[HfF$_{4}$(H$_{2}$O)$_{4}$]⁰(aq), dodecahedral, singlet by B3LYP-D4/C-PCM with no outer waters => highest harmonic wavenumber 3831 cm-1
[Ce(NO$_{3}$)(H$_{2}$O)$_{8}$]³⁺ in aqueous solution, tricapped trigonal prismatic, singlet, ligand bound by 1 O; ligand, in any protonation state: nitrate by B3LYP-D4/C-PCM with no outer waters => highest harmonic wavenumber 3815 cm-1
[Ti(C$_{5}$H$_{7}$O$_{2}$)(H$_{2}$O)$_{4}$]²⁺(aq), octahedral, doublet, ligand bound by 2 carbonyl O; ligand, in any protonation state: acetylacetonate by B3LYP-D4/C-PCM with no outer waters => highest harmonic wavenumber 3817 cm-1
[Co(C$_{3}$H$_{4}$N$_{2}$)(OH)(H$_{2}$O)$_{4}$]²⁺(aq), octahedral, singlet, ligand bound by 1 ring N, protonated at ring N; ligand, in any protonation state: imidazole by B3LYP-D4/C-PCM with no outer waters => highest harmonic wavenumber 3794 cm-1
aqueous [Ge(C4H4O5)(OH)3]⁻, trigonal bipyramidal, singlet, ligand bound by 1 alcohol O and 1 carboxyl O, protonated at carboxyl O; ligand, in any protonation state: L-malate by B3LYP-D4/C-PCM with no outer waters => highest harmonic wavenumber 3799 cm-1
[Ni(C$_{2}$H$_{4}$NO$_{2}$)$_{3}$]− in water, octahedral, triplet, ligand bound by 3 amine N and 3 carboxyl O; ligand, in any protonation state: glycinate by B3LYP-D4/C-PCM with no outer waters => highest harmonic wavenumber 3567 cm-1
[Ni(C$_{3}$H$_{4}$N$_{2}$)$_{3}$(H$_{2}$O)$_{3}$]²⁺(aq), octahedral, triplet, ligand bound by 3 ring N, protonated at ring N ×3; ligand, in any protonation state: imidazole by B3LYP-D4/C-PCM with no outer waters => highest harmonic wavenumber 3832 cm-1